DFT results

crystal; symmetry; functional; result
monoclinic In3 La2 Si2; C2/m; r2SCAN meta-GGA; "electrons per atom (filled shells, In 5p) 1.8; band centre from the Fermi level (filled shells, In 5p) -2.93 eV; electrons per atom (filled shells, Si 3p) 2.7; band centre from the Fermi level (filled shells, Si 3p) -2.93 eV"
rhombohedral At1 Cl1 K2; R-3m; r²SCAN+rVV10; "electrons per atom (filled shells, K 3p) 6.0; band centre from the valence band top (filled shells, K 3p) -12.86 eV; electrons per atom (filled shells, At 6p) 5.7; band centre from the valence band top (filled shells, At 6p) -0.80 eV; electrons per atom (filled shells, Cl 3p) 5.8; band centre from the valence band top (filled shells, Cl 3p) -2.34 eV"
tetragonal F4 Gd1 Rb1; P4/mmm; r2SCAN meta-GGA; "electrons per atom (filled shells, F 2p) 5.6; band centre from the valence band top (filled shells, F 2p) -1.60 eV"
monoclinic K2 Np1 Pb1 S4; P2/m; r²SCAN+rVV10; "electrons per atom (filled shells, K 3p) 6.0; band centre from the valence band top (filled shells, K 3p) -13.51 eV; electrons per atom (filled shells, Pb 6s) 1.9; band centre from the valence band top (filled shells, Pb 6s) -6.46 eV; electrons per atom (filled shells, Pb 6p) 1.5; electrons per atom (filled shells, Np 6d) 2.3"